Task: estimate the r2SCAN+rVV10 with HSE06 band edges result for a hexagonal Sr (0001) contact on cubic K2SiF6 (111) (remark: this method failed a lab check: a barrier's change between two metals on one substrate).
Answer: ΦBn 2.05 eV and ΦBp 8.16 eV

Q: What does r2SCAN+rVV10 with HSE06 band edges give for a hexagonal Pt2Ge (10-10) contact on monoclinic MgV2O6 (001) (remark: this method failed a lab check: a barrier's change between two metals on one substrate)?
A: The ΦBn is 0.745 eV and the ΦBp is 3.24 eV.

Q: What does r2SCAN+rVV10 with HSE06 band edges give for Ag (111) on NaF (110)?
A: The ΦBn is 3.78 eV.

Task: estimate the r2SCAN+rVV10 with HSE06 band edges result for a cubic LaRh2 (110) contact on tetragonal InGaSb2 (100) [zincblende (110)], coincidence cell 2 (remark: this method failed a lab check: a barrier's change between two metals on one substrate).
Answer: ΦBn 0.0376 eV and ΦBp 0.0749 eV

Task: estimate the r2SCAN with hybrid band edges result for amorphous Zn0.8Si0.2O1.2 in contact with GaN (remark: a learned potential made the glass; this method failed a lab check: barrier for electrons).
Answer: ΔEc (barrier for electrons) 0.420 eV

Task: estimate the r2SCAN+rVV10 with HSE06 band edges result for the Al (111)–1L-ZrNCl interface (remark: this method failed a lab check: a barrier's change between two contacts, against spectra).
Answer: ΦBn 0.196 eV and ΦBp 2.69 eV

Task: estimate the r2SCAN+rVV10 with HSE06 band edges result for the TiSe2–1L-MoTe2 interface (remark: this method failed a lab check: a barrier's change between two contacts, against spectra).
Answer: ΦBn 1.37 eV and ΦBp 0.0108 eV

Task: estimate the r2SCAN+rVV10 with HSE06 band edges result for P-3m1 TiSe2(0001) on F-43m CdS(100), fit 2 (remark: this method failed a lab check: a barrier's change between two metals on one substrate).
Answer: ΦBn 1.58 eV and ΦBp 0.534 eV

Q: What does r2SCAN+rVV10 with HSE06 band edges give for Fm-3m Au(110) on P31c Ge3N4(10-10) (remark: this method failed a lab check: a barrier's change between two metals on one substrate)?
A: The ΦBn is 2.66 eV and the ΦBp is 1.16 eV.

Q: What does r2SCAN+rVV10 with HSE06 band edges give for a monoclinic Pd5B2 (100) contact on orthorhombic AlGaN2 (010) [wurtzite (10-10)], coincidence cell 2 (remark: this method failed a lab check: a barrier's change between two metals on one substrate)?
A: The ΦBn is 2.65 eV and the ΦBp is 1.74 eV.

Q: What does r2SCAN+rVV10 with HSE06 band edges give for the Mg (0001)–1L-PtTe2 interface (remark: this method failed a lab check: a barrier's change between two contacts, against spectra)?
A: The ΦBn is 0.845 eV and the ΦBp is -0.194 eV.

Task: estimate the r2SCAN with HSE06 band edges result for NbB2 on BeTe(110) (remark: this method failed a lab check: a barrier's change between two contacts on one III–V crystal; this method failed a lab check: a barrier's change between two nitrides or other such compounds on Si or Ge).
Answer: ΦBn 1.57 eV and ΦBp 0.839 eV

Q: What does r2SCAN+rVV10 with HSE06 band edges give for the NiTe2–1L-PbI2 interface (remark: this method failed a lab check: a barrier's change between two contacts, against spectra)?
A: The ΦBn is 0.376 eV and the ΦBp is 2.21 eV.

Task: estimate the r2SCAN+rVV10 with HSE06 band edges result for P63/mmc Zn(0001) on C2/m Sb2AsS2(20-1) (remark: this method failed a lab check: a barrier's change between two metals on one substrate).
Answer: ΦBn 0.292 eV and ΦBp 0.314 eV

Q: What does r2SCAN+rVV10 with HSE06 band edges give for a fcc Cu (111) contact on cubic ScN (100), coincidence cell 2 (remark: this method failed a lab check: a barrier's change between two metals on one substrate)?
A: The ΦBn is 0.0131 eV and the ΦBp is 0.910 eV.

Q: What does r2SCAN+rVV10 with HSE06 band edges give for P4/nmm TaMoN(001) on Pm-3m KMgF3(100) (remark: this method failed a lab check: a barrier's change between two metals on one substrate)?
A: The ΦBn is 2.76 eV and the ΦBp is 7.04 eV.

Task: estimate the r2SCAN+rVV10 with HSE06 band edges result for a hexagonal AuSn (10-11) contact on rock-salt MgO (100) (remark: this method failed a lab check: a barrier's change between two metals on one substrate).
Answer: ΦBn 4.05 eV and ΦBp 2.65 eV

Task: estimate the r2SCAN+rVV10 with HSE06 band edges result for a MAX-phase Zr2InN (0001) contact on monoclinic La2Si2O7 (011) (remark: this method failed a lab check: a barrier's change between two metals on one substrate).
Answer: ΦBn 3.27 eV and ΦBp 3.67 eV

Task: estimate the r2SCAN+rVV10 with HSE06 band edges result for a cubic YMg (100) contact on hexagonal CaP (10-10) (remark: this method failed a lab check: a barrier's change between two metals on one substrate).
Answer: ΦBn 0.168 eV and ΦBp 0.859 eV

Q: What does r2SCAN+rVV10 with HSE06 band edges give for a cubic BaMoO3 (100) contact on X1-La2SiO5 (10-1) (remark: this method failed a lab check: a barrier's change between two metals on one substrate)?
A: The ΦBn is 2.48 eV and the ΦBp is 3.77 eV.

Q: What does r2SCAN+rVV10 with HSE06 band edges give for a hexagonal WC (10-10) contact on α-GaGeTe (0001) (remark: this method failed a lab check: a barrier's change between two metals on one substrate)?
A: The ΦBn is 0.954 eV and the ΦBp is -0.150 eV.

Q: What does r2SCAN+rVV10 with HSE06 band edges give for Pt (111) on LiF (001)?
A: The ΦBn is 7.50 eV.

Q: What does r2SCAN+rVV10 with HSE06 band edges give for Rh (001) on anatase-structured TiO2 (001)?
A: The ΦBn is 0.649 eV.
Measurements on Rh on TiO2 (rutile) find a Schottky barrier for electrons of 0.6 eV (n-type, in air).

Task: estimate the r2SCAN+rVV10 with HSE06 band edges result for an orthorhombic V6Si5 (011) contact on tetragonal MgF2 (110) (remark: this method failed a lab check: a barrier's change between two metals on one substrate).
Answer: ΦBn 2.00 eV and ΦBp 7.63 eV